DFT results

crystal, space group, method, shear modulus (Hill average) [GPa], Young's modulus (Hill average) [GPa], elastic constant C11 [GPa], elastic constant C12 [GPa], elastic constant C44 [GPa]
rocksalt YN, "Fm-3m, #225", PBE, 121.0, 289.8, 314.8, 82.04, 124.1